First-principles data

The vacancy–aluminum complex (V_O–Al_Ti) in rutile (titanium dioxide) (charge 0, spin 1/2, about C1 symmetry, nucleus: Ti with 6 O at 1.91 to 2.01 Å, 3.54 Å from the atom with the most spin) was studied in r²SCAN on HSE06 geometries (remark: hardly checked against measurements for such a metal; much of the isotropic part may be the PAW potential's error; the orbital term is left out, and may be large; in a test radical the isotropic part was over 25% off the all-electron value), where its ⁴⁷Ti isotropic hyperfine coupling constant equals -2.91 MHz.